Calculated properties

Task: estimate the PBEsol result for Be3SeTe2 (space group Cc, no. 9).
Answer: harmonic average of the effective mass of holes over crystal directions 0.314 mₑ

Task: estimate the rVV10 result for C18H14N2S4 (space group P21/c) (+0.5% biaxial strain in the (100) plane) (remark: doubtful).
Answer: harmonic average of the effective mass of holes over crystal directions 4.404 mₑ

Q: What does r2SCAN give for SrInAgSSe2 (space group Cmcm, no. 63)?
A: The harmonic average of the effective mass of holes over crystal directions is 0.720 mₑ.

Q: What does LDA give for BaB2GeO6 (space group R-3, no. 148) (remark: doubtful)?
A: The harmonic average of the effective mass of holes over crystal directions is 2.256 mₑ.